First-principles data

GaAsS3Se (P1), neutral He interstitial, 36-atom cell, from the pure elements / HSE06 (remark: doubtful: it includes the strain energy of another functional's geometry) / E_f 0.59 eV
SnGeO4 (Pmmm) / r2SCAN / V/N 10.8 Å3/atom
shandite-type Tl2Pd3S2, Sn_Tl (8-fold site), 1 in every 8 substituted / HSE06 / density of states within about 0.4 eV of the Fermi energy 0.380 states/eV per atom
ZnAg2Mg (Fm-3m, cubic), Ca_Mg, 1 in every 8 substituted / HSE06 / density of states within about 0.4 eV of the Fermi energy 0.252 states/eV per atom
HfW2TiO8 (Imm2), (100) surface, 10.1 Å film / BEEF-vdW (remark: doubtful: it includes the strain energy of another functional's geometry) / surface energy γ 0.87 J m-2
RhZrAs (P-62m, hexagonal), (10-10) slab, 17.2 Å thin film / PBEsol (remark: doubtful: the cell's symmetry or starting geometry may have kept it from a lower structure) / average distance from each atom to its closest neighbor 2.568 angstrom / slab thickness d between the centres of the outermost atoms 15.81 angstrom / minimum nearest-neighbour distance 2.469 angstrom
BaRh6Ge4 (P-6m2), neutral Rh-on-Ge antisite (9-fold site), 33-atom cell, from the pure elements / r2SCAN / E_f 3.94 eV
β-Ge3N4 (P63/m, hexagonal), Te_Ge, 1 in every 12 substituted / DD-RSH-CAM / theoretical max. energy gap near E_F 2.769 eV / theoretical occupied-unoccupied gap 2.769 eV
Cs2RbMnO4 (Imm2), (100) surface, 15.7 Å film / HSE06 / ionization energy 4.40 eV
MoN (P3m1, trigonal) / r²SCAN+SOC / density of states within about 0.4 eV of the Fermi energy 0.553 states/eV per atom
Ga2Pd4ZrSc (P-6m2, hexagonal), Sc_Zr^0, 32-atom simulation cell, with respect to the elemental phases / r²SCAN+SOC (remark: doubtful: it includes the strain energy of another functional's geometry) / E_f -0.35 eV
HfZrC (P3m1), O substituting for C, 1 in 9 / PBEsol / substitution energy -3.44 eV
TaNb4TiC6 (P1, triclinic), V_C^0 (next to 5 Nb and 1 Ta), simulation box of 36 atoms / LDA / density of states within about 0.4 eV of the Fermi energy 0.343 states/eV per atom
AlPtLa2 (R3m, rhombohedral), (11-20) slab, 9.1 Å thin film / HSE06 / WF 3.29 eV
VPd5Au2 (I4/mmm), neutral H interstitial, 32-atom cell / r²SCAN+D3(BJ) (remark: doubtful: the cells may be in different spin or electronic states, so their differences needn't come from the stated change) / density of states within about 0.4 eV of the Fermi energy 0.712 states/eV per atom
Hf5S2Se6Te2 (P3m1, trigonal), As_Te (site 1 of 2), 1 in every 6 substituted / LDA / density of states within about 0.4 eV of the Fermi energy 0.187 states/eV per atom